Within r²SCAN, NbSb3O8 [P-1] is found to have a binding energy of a hydrogen-like acceptor of 23.5 meV, an orbital radius of a hydrogen-like acceptor of 8.2 Å, a binding energy of a hydrogen-like donor of 6.7 meV, an orbital radius of a hydrogen-like donor of 28.8 Å and a static permittivity that screens a point charge of 38.4.
open-framework silicon (Si24) was studied in r²SCAN, where its binding energy of a hydrogen-like acceptor equals 42.4 meV, its orbital radius of a hydrogen-like acceptor equals 14.1 Å and its static permittivity that screens a point charge equals 11.5.
Within r2SCAN+D4, As2Se2S [Pnma, #62] is found to have a binding energy of a hydrogen-like acceptor of 46.9 meV, an orbital radius of a hydrogen-like acceptor of 4.3 Å and a static permittivity that screens a point charge of 41.9.
Within r²SCAN, HfGe2O6 [P42/mnm] is found to have a binding energy of a hydrogen-like acceptor of 129.0 meV, an orbital radius of a hydrogen-like acceptor of 3.1 Å, a binding energy of a hydrogen-like donor of 17.6 meV, an orbital radius of a hydrogen-like donor of 21.3 Å and a static permittivity that screens a point charge of 19.2.
Within r2SCAN+rVV10, LiBiSe2 [Fd-3m, #227] is found to have a binding energy of a hydrogen-like acceptor of 3.3 meV, an orbital radius of a hydrogen-like acceptor of 25.3 Å and a static permittivity that screens a point charge of 80.5.
Zn4GaAlAs2Se4 [Pm] was studied in r²SCAN, where its binding energy of a hydrogen-like acceptor equals 95.3 meV, its orbital radius of a hydrogen-like acceptor equals 6.4 Å, its binding energy of a hydrogen-like donor equals 15.6 meV, its orbital radius of a hydrogen-like donor equals 44.8 Å and its static permittivity that screens a point charge equals 10.3.
Within r2SCAN+rVV10, BaPbSnTeSe2 [Cm, #8] is found to have a binding energy of a hydrogen-like acceptor of 5.0 meV, an orbital radius of a hydrogen-like acceptor of 44.8 Å, a binding energy of a hydrogen-like donor of 7.8 meV, an orbital radius of a hydrogen-like donor of 27.1 Å and a static permittivity that screens a point charge of 31.8.
Within r2SCAN+rVV10, AgBi5Se8 [F-43m, #216] is found to have a binding energy of a hydrogen-like acceptor of 40.6 meV, an orbital radius of a hydrogen-like acceptor of 7.2 Å, a binding energy of a hydrogen-like donor of 7.7 meV, an orbital radius of a hydrogen-like donor of 36.3 Å and a static permittivity that screens a point charge of 24.8.
2H-molybdenum disulphide [P63/mmc, #194] was studied in r2SCAN+rVV10, where its binding energy of a hydrogen-like acceptor equals 85.6 meV, its binding energy of a hydrogen-like donor equals 72.3 meV, its orbital radius of a hydrogen-like donor equals 9.0 Å and its static permittivity that screens a point charge equals 11.1.
ordered Hg0.25Cd0.75Ge0.5Si0.5P2 [P-4, #81] was studied in r²SCAN, where its binding energy of a hydrogen-like acceptor equals 23.9 meV, its orbital radius of a hydrogen-like acceptor equals 21.4 Å and its static permittivity that screens a point charge equals 13.7.